r²SCAN ΔSCF on r²SCAN+rVV10 geometries predicts that a surface Zn atom (bonded to 3 O and F; 1.2 Å below the adsorbate-free surface's top heavy atom; one of 4 alike) beside reacted acetic acid (split into C2H3O2 (on Zn) and H (on F)) on fluorinated wurtzite ZnO(0001), with 5.6 bridging F per nm² (coverage 0.92 per nm²) (remark: its lab check passed, but had no case like this; the slab has an unscreened polarization field; the slab's own field lowers the top's lines by roughly 0.2 eV against the substrate's; its calibration, in a metal, may not carry over; other products may be lower) has a core-level Zn 2p3/2 binding energy (from the vacuum level of the adsorbate-free surface, calibrated to one measured line) of 1027.19 eV.